DFT results

hybrid DFT (HSE06) run on monoclinic Sc2Se3 (C2/m, No. 12), Zr(Sc), site 4g at 0 0.33 0 finished: transition level above valence band (+1/0) = 1.39 eV, transition level below conduction band (+1/0) = 0.01 eV
r2SCAN+U run on monoclinic FeIn3Ti2O10 (P2_1, No. 4), (100) slab, O termination above O and 2 O finished: surface energy = 1.2 J/m²
hybrid DFT (HSE06) run on RbH2PO2 (Pnma), H vacancy (remark: From another starting structure this defect rearranged the whole cell, so a lower form exists, its energies are upper limits, and its levels may be wrong) finished: transition level above valence band (+1/0) = 2.34 eV, transition level below conduction band (+1/0) = 4.45 eV, transition level above valence band (0/-1) = 4.35 eV, transition level below conduction band (0/-1) = 2.44 eV
DFT (r2SCAN) run on monoclinic Sc6Zr2O (C2/m, No. 12), (100) slab, Zr termination above Sc finished: tensile surface stress averaged over directions = 0.3 N/m
hybrid DFT (HSE06) run on triclinic BaS2O7 (P-1, No. 2), (101) slab, O termination above O, from the bulk band edges finished: ionization potential = 9.0 eV
r2SCAN with HSE06 band edges run on monoclinic Ba3As2P4O16 (C2/c, No. 15), K(Ba), site 8f at 0.21 0.07 0.77 (remark: further charges may be stable) finished: emission width at 300 K (electron capture at charge 0) = 0.76 eV
r2SCAN+rVV10 run on triclinic YPS4 (P-1, No. 2) finished: exfoliation energy = 14.3 meV/Å², exfoliation energy = 49 meV/atom, layer ionisation energy = 6.86 eV, layer electron affinity = 4.24 eV
DFT (r2SCAN) run on monoclinic LaP5 (P2_1/m, No. 11), (011) slab, P termination above P, P and P finished: filled surface states above valence top = 0.11 eV, tensile surface stress averaged over directions = 0.4 N/m